Computed values

Task: estimate the HSEsol result for a Ru-for-Si substitution (RuSi) (site 1 of 3) in beta′-Mg$_9$Si$_5$ (1 of 10 replaced).
Answer: DOS near E$_F$ (about ±0.4 eV) 0.225 states/eV per atom